Simulation summary

Crystal; System; Theory; Remark; Result
SiH3(ads) → SiH2(ads) + H(ads) on NiSi(111) with mixed Ni/Si termination; -; r2SCAN+rVV10//rev-vdW-DF2; the same calculation in rev-vdW-DF2 missed its lab check; activation barrier from the adsorbed reactant 0.31 eV
α-alumina; point defect As_O, charge +5, As relaxed off the site, like an interstitial beside a vacancy; r2SCAN meta-GGA; -; displacement of As from the lattice site 1.14 Å
chlorine-passivated silicon (001) 2×1 surface having SB steps with rebonded edge atoms; reaction SiCl2(g) + Cl* → SiCl3* (insertion in a surface bond) at a surface Si atom that is rebonded to a step, 4.73 nm² cell; HSE06-D3(BJ)//r2SCAN+rVV10; not checked against measurements; "adsorption energy before reaction (negative if bound) -0.90 eV; reaction energy (from the separated reactants to the product) -2.15 eV"
F on O's site in amorphous In-Ga-Zn oxide (In:Ga:Zn = 1:3:2); at an O site originally bonded to Ga at 1.85 Å, In at 2.06 Å, In at 2.12 Å, Zn at 2.47 Å; DD-PBE0; "a learned potential made the glass; not checked against measurements; one site in one model"; "reaction energy of filling the O vacancy (negative if favourable) (from ½F2, charge 0 when empty and +1 when filled, Fermi level at the conduction band minimum) -3.13 eV; reaction energy of filling the O vacancy (negative if favourable) (from ½F2, charge +2 when empty and +1 when filled, Fermi level at the conduction band minimum) -5.30 eV"
amorphous Si3N4, surface groups: 4.3 NH2/nm² + 4.3 NH/nm²; "reaction Mo(CO)6 → Mo(CO)5* + CO at a full inhibitor layer of CF3COOH (bound by CF3COOH + NH2* → C2O2F3* + NH3; 3.4 per nm²), less one molecule per cell,, 1.16 nm² cell"; optB88-vdW//r2SCAN+rVV10; "not checked against measurements; its edge-sharing tetrahedra may be unusually reactive; one patch of a glass that a learned potential made; the slab has a lower form"; "transition-state energy (relative to the separated reactants) 0.56 eV; activation barrier (from the adsorbed state) 1.40 eV; shift of the transition-state energy by the inhibitor (inhibited less uninhibited surface, each at its best site) 0.13 eV; reaction energy (from the separated reactants to the adsorbed products) -0.09 eV; reaction energy (from the separated reactants to the separated products) 0.10 eV"
free pair of neutral sulfur and cadmium atoms; lowest electronic state found, relative to the separate atoms; scalar-relativistic ωB97M-V; not checked against measurements; "interaction energy (2 Å apart) -0.537 eV; interaction energy (2.2 Å apart) -1.106 eV"
step in which adsorbed CH3C(CH2)OH and adsorbed O react to give adsorbed CH3C(CH)OH and adsorbed OH on Ru(0001); -; rev-vdW-DF2; this method missed its lab check; activation barrier from the separately adsorbed reactants 1.35 eV
wurtzite GaN with Zn on 4.17% of the cation sites and Ti on 4.17% of the cation sites; stress-free, one quasi-random Ga44Zn2Ti2N48 cell, uniform polarization reversal through the layered hexagonal structure; r2SCAN meta-GGA; not checked against measurements; "switching barrier 442.3 meV per formula unit; energy of the reversed state relative to the start, with the dopants left in place 0.8 meV per formula unit; spontaneous polarization (half the charge switched along c) 132.6 μC/cm²"